First-principles data

1. Sb2Te5 [#12], electron transport: HSE06+SOC S at carrier concentration 1e+21 cm⁻³ and T = 600 K -67 uV/K
2. CsNaSe [#129], electron transport: HSE06+SOC S at carrier concentration 1e+18 cm⁻³ and T = 600 K -410 uV/K, S at carrier concentration 1e+19 cm⁻³ and T = 600 K -219 uV/K, S at carrier concentration 1e+20 cm⁻³ and T = 600 K -78 uV/K
3. warwickite MgScO(BO3), electron transport: HSE06+SOC S at carrier concentration 1e+18 cm⁻³ and T = 600 K -691 uV/K, S at carrier concentration 1e+19 cm⁻³ and T = 600 K -493 uV/K, S at carrier concentration 1e+20 cm⁻³ and T = 600 K -296 uV/K, S at carrier concentration 1e+21 cm⁻³ and T = 600 K -103 uV/K
4. HfGeTe [#129], p-type conduction: HSE06+SOC S at carrier concentration 1e+18 cm⁻³ and T = 600 K -4 uV/K, S at carrier concentration 1e+19 cm⁻³ and T = 600 K -4 uV/K, S at carrier concentration 1e+20 cm⁻³ and T = 600 K -4 uV/K